r²SCAN with HSE06 band edges gives a Fe_In center in beta-In2S3 (Wyck. 16h, x/a = 0, y/b = 0.02, z/c = 0.67, allowed chemical potentials that minimize the defect's E_f) a midgap formation energy of 0.67 eV.
r²SCAN with HSE06 band edges predicts that a Nd_Zn center in K2Zn(H2P2O7)2·2H2O (space group P-1, no. 2) (at the defect's most favorable μ limit) has a midgap formation energy of 2.31 eV.
r²SCAN with HSE06 band edges gives a V_S center in arsenopyrite-type FeSbS (at the defect's most favorable μ limit) a midgap formation energy of 2.48 eV.
r²SCAN+rVV10 with HSE06 band edges predicts that N on S's site in SiSeS (space group Cmmm) (in the growth that favours it most) (remark: further charges may be stable) has a midgap formation energy of 2.35 eV.